compound, symmetry, case, functional, remark, γ_surf [J/m^2], measured
3C-SiC, F-43m, (100) surface, DFT (r2SCAN), may be polar, 3.57, SiC (phase not stated): mean surface energy = 2.8 J/m² (ceramic)
K₈PdI₆(3 1 1), Fm3̄m, -, r2SCAN+rVV10, -, 0.23, -
Pt₁₁Ge₆(1 0 2), Amm2, -, DFT-PBEsol, -, 1.37, -
Ag₄In₄(TeO₄)(SO₄)₇(0 0 1), Cm, -, DFT (r2SCAN), -, 0.33, -
Sc4Os3In, Cmmm, (130) surface, DFT (r2SCAN), -, 1.92, -
Zr3Ni6Al2, P-6m2, "(10-14) surface, no spin", DFT (r2SCAN), -, 1.95, -
GdBi₅MnGe₅Te₁₅(0 0 1), Cm, -, r2SCAN+rVV10, -, 0.15, -
Hg(NO₃)₂(0001), P3̄, -, r2SCAN+D4, -, 0.11, -